Calculated properties

Compound & Space group & System & Method & Remark & Result \\
\hline
Sc2N & P63mc & (11-20) surface, 9.6 Å film & optB88-vdW & - & near-Fermi-level density of states (DOS, window half-width ≈ 0.2 eV) 0.966 states/eV per atom \\
orthorhombic Pd₂Nb & Fmmm & - & HSE06 hybrid DFT & - & near-Fermi-level density of states (DOS, window half-width ≈ 0.4 eV) 0.411 states/eV per atom \\
rhombohedral ordered In₀.₂₅Ga₀.₇₅Te₀.₅Se₀.₅ & R3m & neutral In monovacancy (V_In), 32-atom supercell & rVV10 & doubtful: the moment doesn't fit the electron count, so bands are partly filled on this k-mesh & net μ_spin per cell 0.627 μB; largest local magnetic moment (spin contribution) 0.129 μB \\
monoclinic Sb₂Te₂Se₃ & C2/m & - & PBEsol+D3 & - & volume 27.8 Å^3/atom \\
cubic Cu₂LiSi & Fm3̄m & - & HSE06 hybrid DFT & - & near-Fermi-level density of states (DOS, window half-width ≈ 0.2 eV) 0.184 states/eV per atom; avg. Fermi velocity v_F 12.87 10⁵ m/s \\
cubic nickel digermanide (NiGe₂) & Fm3̄m & (110) surface plane, 10.0 Å thick & GAM & - & near-Fermi-level density of states (DOS, window half-width ≈ 0.2 eV) 0.377 states/eV per atom \\
tetragonal ZrPdAs₂ & P4/nmm & - & r2SCAN+D3(BJ) & - & volume 17.3 Å^3/atom \\
(110)-oriented full-Heusler BiAuSr₂ surface & - & 13.9 Å thick & DFT (PBEsol) & - & electron affinity (EA) 3.07 eV \\
tetragonal RhWV₂ & P4/mmm & - & vdW-DF2 & doubtful & avg. Fermi velocity v_F 2.504 10⁵ m/s \\
Al6Ge5 & R-3c & Pd substituting for Al, 1 in 24 & MS1 & doubtful: it includes the strain energy of another functional's geometry & substitutional energy 0.26 eV \\
trigonal Ti₃CAsN & P3̄m1 & neutral Ti monovacancy (V_Ti) (next to 3 C), 48-atom supercell & r2SCAN meta-GGA & - & near-Fermi-level density of states (DOS, window half-width ≈ 0.4 eV) 0.367 states/eV per atom \\
monoclinic ordered Ba₁.₅Sr₀.₅LaO₃ & C2 & - & DFT (PBEsol) & - & enthalpy of formation -2.78 eV atom⁻¹ \\
(100)-oriented monoclinic Ag₄AuPd surface & C2/m & 17.0 Å thick & AM05 & - & near-Fermi-level density of states (DOS, window half-width ≈ 0.2 eV) 0.271 states/eV per atom \\
spinel dimagnesium silicate & - & As-for-O substitution (As_O), 1/16 substitution & DD-RSH-CAM & - & net μ_spin per cell 1 μB; largest local magnetic moment (spin contribution) 0.370 μB \\
orthorhombic TiAgScS₄ & Imma & Ga-for-Ti substitution (Ga_Ti), 1/4 substitution & DFT-LDA & doubtful: it includes the strain energy of another functional's geometry & substitutional energy 3.06 eV \\
orthorhombic VNb₂In₄PO₁₆ & Imm2 & - & r2SCAN meta-GGA & - & volume 13.8 Å^3/atom \\
tetragonal Ru₂SrSiP & I4mm & Cu-for-Ru substitution (Cu_Ru), 1/10 substitution & r2SCAN meta-GGA & - & near-Fermi-level density of states (DOS, window half-width ≈ 0.4 eV) 0.352 states/eV per atom \\
SrAg2SeTe & P3m1 & neutral Te-on-Se antisite, 30-atom cell & r2SCAN meta-GGA & - & mean outward NN displacement Δr around the defect 0.120 Å; largest displacement of a host atom 0.287 Å \\
(001)-oriented monoclinic Hf₂Cr₂C₃ surface & C2/m & 4.8 Å thick & HSE03 & - & near-Fermi-level density of states (DOS, window half-width ≈ 0.2 eV) 0.436 states/eV per atom; spin polarization P close to the Fermi level -1.56 %; largest local magnetic moment (spin contribution) 2.057 μB \\
(110)-oriented tetragonal Zn₅Zr₄Ca surface & P4/mmm & 4.7 Å thick & r2SCAN+SOC & - & near-Fermi-level density of states (DOS, window half-width ≈ 0.2 eV) 0.983 states/eV per atom \\
rhombohedral Al₇PAs₆ & R3m & neutral Al-on-As antisite defect (Al_As) (site 5 of 6), 42-atom supercell & DFT-LDA & doubtful & net μ_spin per cell 0.116 μB; largest local magnetic moment (spin contribution) 0.038 μB \\
LiMnF4 & P21/c & (010) surface, 7.0 Å film & r2SCAN+rVV10 & - & largest local magnetic moment (spin contribution) 3.436 μB \\
(101)-oriented tetragonal W₄VSi₃ surface & I4/mcm & 8.6 Å thick & HSE06 hybrid DFT & - & theoretical energy gap 0.00 eV \\
orthorhombic ordered W₀.₇₅Mo₀.₂₅Si₂ & Cmmm & neutral W monovacancy (V_W) (site 1 of 2), 24-atom supercell & DFT (PBEsol) & - & near-Fermi-level density of states (DOS, window half-width ≈ 0.4 eV) 0.215 states/eV per atom \\